First-principles data

| crystal | case | method | remark | result |
|---|---|---|---|---|
| a free-standing (110) film of 8 cation layers cut from monoclinic (P21/c) Hf0.5Zr0.5O2 | Hf and Zr in alternate planes, with 3 × (O added as a peroxide) on each face per 38 Å² cell | r²SCAN+rVV10 | not checked against measurements | ECoN in cation layer 1 (numbered from the side with the higher vacuum level) 6.6; ECoN in cation layer 2 (numbered from the side with the higher vacuum level) 7.1; ECoN in cation layer 3 (numbered from the side with the higher vacuum level) 6.6; ECoN in cation layer 4 (numbered from the side with the higher vacuum level) 6.7; ECoN in cation layer 5 (numbered from the side with the higher vacuum level) 6.7; ECoN in cation layer 6 (numbered from the side with the higher vacuum level) 6.7 |
| free-standing (110) slab of tetragonal (P42/nmc) HfO2 with 8 cation layers | orientation given for a 3.6 × 3.6 × 5.2 Å bulk cell, uncapped film at its equilibrium in-plane lattice constants, areas referred to the as-cut film | r²SCAN+rVV10 | not checked against measurements | ECoN in cation layer 1 (numbered from the side with the higher vacuum level) 4.8; ECoN in cation layer 2 (numbered from the side with the higher vacuum level) 6.3; ECoN in cation layer 3 (numbered from the side with the higher vacuum level) 7.0; ECoN in cation layer 4 (numbered from the side with the higher vacuum level) 7.0; ECoN in cation layer 5 (numbered from the side with the higher vacuum level) 7.0; ECoN in cation layer 6 (numbered from the side with the higher vacuum level) 7.0 |
| freestanding rutile-type SnO2 (P42/mnm) nanosheet with (110) faces and a thickness of 4 cation layers | 2×1 surface unit cell, area 43 Å², HF adsorbed on both sides, 4 on each | r²SCAN+rVV10 | not checked against measurements | eff. coordination no., cation layer 1 from the surface, avg. of both faces 6.0; eff. coordination no., cation layer 2 from the surface, avg. of both faces 6.0 |
| a free-standing (111) film of 6 cation layers cut from polar orthorhombic (Pca21) ZrO2 | polar axis c, with 1 × (OH⁻ added on the positive face and H⁺ added on the negative face) per 46 Å² cell | r²SCAN+rVV10 | not checked against measurements | layer-resolved ECoN, cation layer 1 from the positive (P+) polar surface 6.0; layer-resolved ECoN, cation layer 2 from the positive (P+) polar surface 6.7; layer-resolved ECoN, cation layer 3 from the positive (P+) polar surface 6.8; layer-resolved ECoN, cation layer 4 from the positive (P+) polar surface 6.8; layer-resolved ECoN, cation layer 5 from the positive (P+) polar surface 6.7; layer-resolved ECoN, cation layer 6 from the positive (P+) polar surface 5.8 |